DFT results

When CdS (space group F-43m) (fully relaxed (111)[1-10] shear deformation) is calculated with r²SCAN, the distance between the Cd-S neighbours that the load stretches most (at 17.5% shear strain) is 2.556 Å, the distance between the Cd-S neighbours that the load stretches most (at 21% shear strain) is 2.560 Å, the distance between the Cd-S neighbours that the load stretches most (at 24.5% shear strain) is 2.566 Å, the distance between the Cd-S neighbours that the load stretches most (at 28% shear strain) is 2.572 Å, the distance between the Cd-S neighbours that the load stretches most (at 31.5% shear strain) is 2.579 Å and the distance between the Cd-S neighbours that the load stretches most (at 35% shear strain) is 2.587 Å.